Computed values

[vdW-DF-cx] GaNiRuMg [F-43m, No. 216], neutral vacant Ni site (VNi), 32-atom cell, from the pure elements (remark: doubtful: it includes the strain energy of another functional's geometry): formation enthalpy = 1.24 eV
[DFT-PBEsol] PtCs2Cl2Br2 [Pmm2, No. 25], neutral vacant Cl site (VCl), 28-atom cell, from the pure elements: formation enthalpy = 2.96 eV
[DFT-HSE06] Rh2Cu [P-3m1], neutral Rh vacancy, 27-atom cell, Rh-rich (remark: doubtful: it includes the strain energy of another functional's geometry): formation enthalpy = 1.71 eV
[AM05] ScVPd14 [P4/mmm], neutral Sc-on-Pd antisite (site 3 of 5), 32-atom cell, from the pure elements (remark: doubtful: it includes the strain energy of another functional's geometry): formation enthalpy = -2.99 eV
[DFT-r2SCAN] HgCd2SeTe2 [P3m1, No. 156], neutral vacant Hg site (VHg) (site 1 of 2), 36-atom cell, from the pure elements: formation enthalpy = 1.76 eV
[DFT (LDA)] sodium orthotitanate (Na4TiO4) [P-1, No. 2], neutral vacant O site (VO) (site 4 of 4), 36-atom cell, from the pure elements: formation enthalpy = 5.94 eV
[DFT-PBEsol] FePt3 [I4/mmm], neutral Fe-on-Pt antisite (site 1 of 2), 32-atom cell, Fe-rich: formation enthalpy = -0.53 eV
[r2SCAN+SOC] Mg2Y3 [P4/mmm], neutral Y interstitial, 40-atom cell, Y-rich (remark: doubtful: it includes the strain energy of another functional's geometry): formation enthalpy = 2.50 eV
[SevenNet-0 (machine-learned potential)] Zn2HgCdS4 [Pm, No. 6], neutral Zn-on-Cd antisite (ZnCd), 32-atom cell, from the pure elements: formation enthalpy = -0.39 eV
[rev-vdW-DF2] Ta3MoAs3P [Cm], neutral Ta vacancy (site 3 of 3), 24-atom cell, from the pure elements (remark: doubtful: it includes the strain energy of another functional's geometry): formation enthalpy = 2.15 eV
[DFT-r2SCAN] SrCa2Zn2Si2 [R-3m], neutral Zn vacancy, 28-atom cell, from the pure elements: formation enthalpy = 1.56 eV
[DFT-PBEsol] SnInNi6 [P-6m2, No. 187], neutral In-on-Ni antisite (InNi) (site 1 of 2), 24-atom cell, from the pure elements: formation enthalpy = 0.90 eV
[DFT-PBEsol] HgSnCs2Br6 [R-3, No. 148], neutral vacant Cs site (VCs), 30-atom cell, from the pure elements (remark: doubtful): formation enthalpy = 3.75 eV
[DFT-r2SCAN] Y8GeP3S4 [R-3m, No. 166], neutral vacant P site (VP), 32-atom cell, from the pure elements: formation enthalpy = 4.39 eV
[r2SCAN+rVV10] Pt3TeS4Se, neutral Se-on-S antisite (SeS) (site 2 of 2) in a sheet, 36-atom cell, from the pure elements: formation enthalpy = 0.22 eV
[DFT-HSE06] TiMgLi2O4 [I-4m2, No. 119], neutral Ti-on-Mg antisite (TiMg), 40-atom cell, from the pure elements (remark: doubtful: it includes the strain energy of another functional's geometry): formation enthalpy = -0.01 eV
[DFT (LDA)] Zr5Ru6Al [Immm], neutral Zr vacancy (site 3 of 3), 24-atom cell, from the pure elements (remark: doubtful: it includes the strain energy of another functional's geometry): formation enthalpy = 5.17 eV
[DFT-PBEsol] NiCo2HfSi5 [P3m1, No. 156], neutral N in an interstitial position (N_{i}), 36-atom cell, from the pure elements: formation enthalpy = -1.24 eV
[SOGGA] SnGaAg14 [Amm2, No. 38], neutral vacant Ag site (VAg) (site 1 of 7), 32-atom cell, from the pure elements (remark: doubtful: it includes the strain energy of another functional's geometry): formation enthalpy = 1.37 eV
[DFT-PBEsol] Ti3Au4 [I4/mmm], neutral Au vacancy (10-fold site), 35-atom cell, Au-rich: formation enthalpy = 1.72 eV
[DFT-r2SCAN] Al8Fe4Eu [I4/mmm, No. 139], neutral O in an interstitial position (O_{i}), 26-atom cell, from the pure elements (remark: doubtful: a label or description may not fit the structure that was computed): formation enthalpy = -2.29 eV
[HSE06+D3(BJ)] W6PCl17 [Imm2, No. 44], neutral vacant W site (VW) (8-fold site), 24-atom cell, from the pure elements (remark: doubtful: it includes the strain energy of another functional's geometry): formation enthalpy = 2.56 eV
[DFT-r2SCAN] SnCd4GeO8 [C2/m, No. 12], neutral vacant O site (VO) (next to 1 Ge), 28-atom cell, from the pure elements: formation enthalpy = 3.17 eV
[PET-OMat-S (machine-learned potential)] Ru2GeSn [P4/mmm, No. 123], neutral Sn-on-Ge antisite (SnGe), 32-atom cell, from the pure elements: formation enthalpy = 0.51 eV
[TM] Fe6BGe2 [P-62m, No. 189], neutral vacant Ge site (VGe), 27-atom cell, from the pure elements (remark: doubtful: it includes the strain energy of another functional's geometry): formation enthalpy = 2.56 eV
[WC] BiIrSc [F-43m, No. 216], neutral Ar in an interstitial position (Ar_{i}), 24-atom cell, from the pure elements (remark: doubtful: it includes the strain energy of another functional's geometry): formation enthalpy = 3.76 eV
[SOGGA] Sn2RuZr6 [P-62m, No. 189], neutral Zr-on-Sn antisite (ZrSn), 27-atom cell, from the pure elements (remark: doubtful: it includes the strain energy of another functional's geometry): formation enthalpy = 1.94 eV
[DFT-PBEsol] Rh3CaO4 [Pm-3n, No. 223], neutral vacant Rh site (VRh), 32-atom cell, from the pure elements: formation enthalpy = 1.00 eV
[PET-OMAD-S (machine-learned potential)] IrMoV14 [P4/mmm, No. 123], neutral vacant vanadium site (Va_{V}) (site 3 of 5), 32-atom cell, from the pure elements: formation enthalpy = 2.21 eV
[r2SCAN-L] HfZr2Pd [P4/mmm], neutral Hf interstitial, 32-atom cell, from the pure elements (remark: doubtful: it includes the strain energy of another functional's geometry): formation enthalpy = 4.30 eV
[MS0] cesium manganese trichloride (CsMnCl3) [Pm-3m, No. 221], neutral vacant Cs site (VCs), 40-atom cell, from the pure elements (remark: doubtful: it includes the strain energy of another functional's geometry): formation enthalpy = 4.99 eV
[DFT (LDA)] Pb4Sn2S3Se3 [Pmm2], neutral Pb vacancy (site 2 of 4), 24-atom cell, from the pure elements: formation enthalpy = 1.81 eV